We ran r²SCAN on cubic AgCu₇ (Fm3̄m) and found that its average Cu vibrational frequency ωav is 158 cm⁻¹ and its average Ag vibrational frequency ωav is 157 cm⁻¹.
We ran r²SCAN on tetragonal NbO₅P (P4/n) and found that its average Nb vibrational frequency ωav is 269 cm⁻¹, its average P vibrational frequency ωav is 651 cm⁻¹ and its average O vibrational frequency ωav is 504 cm⁻¹.
When tetragonal Sn₃Ge (P4̄m2) is calculated with r²SCAN, the average Sn vibrational frequency ωav is 125 cm⁻¹ and the average Ge vibrational frequency ωav is 163 cm⁻¹.
We ran r2SCAN+U+rVV10 on orthorhombic Mn₂RbCl₅ (Cmcm) and found that its average Rb vibrational frequency ωav is 80 cm⁻¹, its average Mn vibrational frequency ωav is 143 cm⁻¹ and its average Cl vibrational frequency ωav is 159 cm⁻¹.
When monoclinic Au₃F₈ (P2₁/c) is calculated with r2SCAN+rVV10, the average Au vibrational frequency ωav is 130 cm⁻¹ and the average F vibrational frequency ωav is 317 cm⁻¹.
We ran r²SCAN on wulfenite (MoPbO₄) and found that its average Pb vibrational frequency ωav is 67 cm⁻¹, its average Mo vibrational frequency ωav is 281 cm⁻¹ and its average O vibrational frequency ωav is 405 cm⁻¹.
We ran r²SCAN on orthorhombic K₂O₂ (Cmce) and found that its average K vibrational frequency ωav is 143 cm⁻¹ and its average O vibrational frequency ωav is 327 cm⁻¹.
When triclinic La₂GeO₇C (P1̄) is calculated with r²SCAN, the average La vibrational frequency ωav is 133 cm⁻¹, the average Ge vibrational frequency ωav is 301 cm⁻¹, the average C vibrational frequency ωav is 999 cm⁻¹ and the average O vibrational frequency ωav is 455 cm⁻¹.
We ran r²SCAN on orthorhombic ReNaKH₉ (Pnma) and found that its average K vibrational frequency ωav is 108 cm⁻¹, its average Na vibrational frequency ωav is 141 cm⁻¹, its average Re vibrational frequency ωav is 124 cm⁻¹ and its average H vibrational frequency ωav is 1168 cm⁻¹.
We ran r²SCAN on melilite-type Be₂Dy₂GeO₇ and found that its average Dy vibrational frequency ωav is 134 cm⁻¹, its average Be vibrational frequency ωav is 697 cm⁻¹, its average Ge vibrational frequency ωav is 316 cm⁻¹ and its average O vibrational frequency ωav is 482 cm⁻¹.
When orthorhombic InSe₂O₅F (C222₁) is calculated with r²SCAN, the average In vibrational frequency ωav is 168 cm⁻¹, the average Se vibrational frequency ωav is 251 cm⁻¹, the average O vibrational frequency ωav is 426 cm⁻¹ and the average F vibrational frequency ωav is 269 cm⁻¹.
We ran r2SCAN+rVV10 on NiPdS4 (C2/c) and found that its average Ni vibrational frequency ωav is 198 cm⁻¹, its average Pd vibrational frequency ωav is 156 cm⁻¹ and its average S vibrational frequency ωav is 285 cm⁻¹.
We ran r2SCAN+U on monoclinic SnCrO₄ (C2/m) and found that its average Cr vibrational frequency ωav is 315 cm⁻¹, its average Sn vibrational frequency ωav is 209 cm⁻¹ and its average O vibrational frequency ωav is 467 cm⁻¹.
We ran r²SCAN on hexagonal Sm₂O₃ (P3̄m1) and found that its average Sm vibrational frequency ωav is 144 cm⁻¹ and its average O vibrational frequency ωav is 386 cm⁻¹.
We ran r²SCAN on rhombohedral Sc₆SeO₁₂ (R3̄) and found that its average Sc vibrational frequency ωav is 279 cm⁻¹, its average Se vibrational frequency ωav is 322 cm⁻¹ and its average O vibrational frequency ωav is 456 cm⁻¹.
We ran r²SCAN on tetragonal Ir₄La₉RbO₂₄ (I4/m) and found that its average Rb vibrational frequency ωav is 81 cm⁻¹, its average La vibrational frequency ωav is 125 cm⁻¹, its average Ir vibrational frequency ωav is 189 cm⁻¹ and its average O vibrational frequency ωav is 387 cm⁻¹.